r2SCAN predicts that ordered PbZr0.5Hf0.5O3 (space group Pmm2, orthorhombic) ((001) plane strained biaxially by +2%, remaining dimensions unchanged) has an avg. NN distance r_NN of 2.152 Å, a min. Zr–1NN distance of 1.983 Å and a maximum first-shell bond length around zirconium of 2.244 Å. PBE gives a two-dimensional crystal of BiSbGa2Te6 (strained +6% along both in-plane axes) an avg. NN distance r_NN of 2.753 Å, a geometric thickness (center to center of the outermost atoms) of 8.446 Å, a min. Bi–1NN distance of 3.028 Å and a maximum first-shell bond length around bismuth of 3.377 Å. PBEsol gives ordered In0.5Al0.5N (space group P3m1, trigonal) (cell parameters taken from GaAlN2) an avg. NN distance r_NN of 1.851 Å and a mean In-site bond distance (CN = 4) of 2.008 Å. PBE gives HfHgNSb (space group P3m1, trigonal) (cell parameters taken from HgTiNSb) an avg. NN distance r_NN of 2.284 Å and an average first-shell bond length around the Hf site of 1.908 Å. PBE+D3(BJ) predicts that PdS2 (space group Pbca) (-2% uniaxial strain along [001]) (remark: doubtful: the k-mesh, or the interpolation on it, may be too coarse) has an avg. NN distance r_NN of 2.170 Å, a min. S–1NN distance of 2.082 Å and an average transverse strain of 0.317 %. PBE predicts that Ni2CoFeB4 (space group Pmm2, orthorhombic) ([100], [010] shear strain component = +4.5%) has an avg. NN distance r_NN of 1.952 Å, a min. Fe–1NN distance of 2.077 Å and a maximum first-shell bond length around iron of 2.191 Å. r2SCAN predicts that a two-dimensional crystal of MoSeTe (cell parameters taken from HfSeTe) has an avg. NN distance r_NN of 2.678 Å, a geometric thickness (center to center of the outermost atoms) of 3.041 Å and a mean Mo-site bond distance (CN = 6) of 2.715 Å. PBEsol predicts that TaSrP2Br (space group Ima2, orthorhombic) (cell parameters taken from SrTaP2Cl) has an avg. NN distance r_NN of 2.525 Å and a mean Br-site bond distance (CN = 4) of 2.860 Å. PBE gives Y2In3BN6 (space group Cm) (on the lattice of Sc2In3BN6) an avg. NN distance r_NN of 1.959 Å and a mean Y-site bond distance (CN = 4) of 2.215 Å. PBE predicts that TaHfC2 (space group R3m, rhombohedral) (cell parameters taken from TiTaC2) has an avg. NN distance r_NN of 2.033 Å and a mean Hf-site bond distance (CN = 4) of 2.112 Å. r2SCAN predicts that NbTaCN (space group P3m1, trigonal) (+2.4% axial strain along [0001] at fixed cross-section) has an avg. NN distance r_NN of 2.259 Å, a min. N–1NN distance of 2.273 Å and a maximum first-shell bond length around nitrogen of 2.292 Å. PBE+D3(BJ) predicts that HfSnCl8 (space group P2) (-4.5% uniaxial strain along [100], other dimensions held) has an avg. NN distance r_NN of 2.381 Å, a min. Hf–1NN distance of 2.314 Å and a maximum first-shell bond length around hafnium of 2.660 Å. PBEsol gives AlSc3O6 (space group R3, rhombohedral) (cell parameters taken from In3AlO6) an avg. NN distance r_NN of 2.027 Å and a mean Sc-site bond distance (CN = 6) of 2.168 Å. PBE predicts that WTeO6 (space group P4mm) has an avg. NN distance r_NN of 1.874 Å. PBEsol predicts that a sheet of MgFeClBr3 has an avg. NN distance r_NN of 2.536 Å, a geometric thickness (center to center of the outermost atoms) of 3.011 Å, a unit-cell parameter a of 3.675 Å, a b lattice parameter of 6.433 Å and a mean Fe-site bond distance (CN = 6) of 2.570 Å. PBEsol gives FePd3 (space group Pm-3m, cubic) (cell parameters taken from Ni3Fe) an avg. NN distance r_NN of 2.466 Å and a mean Pd-site bond distance (CN = 12) of 2.466 Å.